We ran DFT (r2SCAN) on a neutral P-site vacancy (VP) (site 1 of 2) in a sheet of AgP2BiSe6 (periodic cell with 30 atoms) and found that its work function is 5.6 eV. When a (11-20)-oriented CdSnAs2 surface in R-3m (thickness t = 8.0 Å) is calculated with DFT-PBEsol, the work function is 4.7 eV. We ran DFT (LDA) on a (100)-oriented Co2ZrSi2 surface in I4/mmm (thickness t = 3.7 Å) and found that its work function is 4.9 eV. When a sheet of GeSSe in P3m1 (1-layer-thick film) is calculated with DFT (LDA) (remark: doubtful), the work function is 5.7 eV. When a (10-10)-oriented LaPd2Zn surface in P63/mmc (thickness t = 7.6 Å) is calculated with DFT (r2SCAN), the work function is 3.2 eV. We ran r2SCAN+D3(BJ) on a sheet of ZrTiSe3Te in Pm (2-layer) (remark: doubtful) and found that its work function is 5.2 eV. We ran DFT (LDA) on a sheet of SrPbPI in R3m (2-layer) (remark: doubtful) and found that its work function is 6.2 eV. When a neutral Bi vacancy (4-fold site) in a sheet of Bi2OSe2 (20-atom cell) is calculated with DFT-PBE (remark: doubtful), the work function is 5.4 eV.